A self-supporting film (orientation (111), thickness 1.15 nm) of Ta [Im-3m] (12 atomic layers, 300 K, current along [1-21]) was studied in PBEsol on rescaled r2SCAN geometries (remark: not checked against measurements; functionals differ widely on its moments), where its ballistic conductance per unit width at E − EF = -0.2 eV equals 10.9 G₀/nm, its ballistic conductance per unit width at E − EF = -0.1 eV equals 9.16 G₀/nm, its ballistic conductance per unit width at E − EF = +0.1 eV equals 7.03 G₀/nm and its ballistic conductance per unit width at E − EF = +0.2 eV equals 7.23 G₀/nm.